DFT results

r2SCAN+rVV10 predicts that InNaTe$_2$ (Ibam) (no spin) has a theoretical bandgap of 1.02 eV.